DFT results

| crystal | symmetry | system | method | remark | result |
|---|---|---|---|---|---|
| tetragonal Ag2HgGeTe4 | #121 | - | r2SCAN meta-GGA | - | formation energy per atom -0.1 eV/atom |
| tetragonal AgIn4 | #139 | neutral interstitial carbon (C_i), Ag-rich limit, 25-atom supercell | MS-PBEl | doubtful: it includes the strain energy of another functional's geometry | defect formation enthalpy ΔH_f 3.2 eV |
| monoclinic Sr5N2Se2 | #12 | - | r2SCAN+D4 | - | reciprocal of the direction-averaged inverse hole effective mass 1.614 m_0 |
| tetragonal NaGaTe2 | #122 | - | r2SCAN meta-GGA | - | cell volume per atom 34 Å^3/atom |
| (1 1 0) monoclinic Cs3BP2 surface | #15 | 19.8-Å-thick slab | HSE06 hybrid DFT | - | electron affinity (EA) 1.0 eV |
| (11-20) rhombohedral LaIrNi2 surface | #160 | 4.2-Å-thick slab | rMS-RPBEl | - | work function φ 3.9 eV |
| W4Mo4Cr | Fmmm | - | PET-OMat-S (machine-learned potential) | - | lowest optical phonon frequency at Γ (imaginary shown as negative) 123.4 1/cm |
| (1 0 0) tetragonal CaNbIr2Al surface | #119 | 6.2-Å-thick slab | r2SCAN meta-GGA | - | work function φ 3.9 eV |
| monoclinic ordered HgS0.2Se0.2Te0.6 | #8 | - | r2SCAN0 | - | calculated largest gap near E_F 0.594 eV; calculated E_gap (HOMO-LUMO) 0.594 eV |
| HfNi2Si2 | I4/mmm | (100) surface, 7.4 Å film | r2SCAN meta-GGA | - | surface formation energy 2.5 J/m² |
| (11-20) rhombohedral Ga5NP3As surface | #160 | 7.5-Å-thick slab | PET-OMAD-S+D3(BJ) (machine-learned potential) | - | surface formation energy 0.9 J/m² |
| Nb13W3 | Amm2 | neutral W vacancy (next to 7 Nb and 1 W), 32-atom cell, Nb-rich | PET-OMat-S (machine-learned potential) | - | defect formation enthalpy ΔH_f 2.8 eV |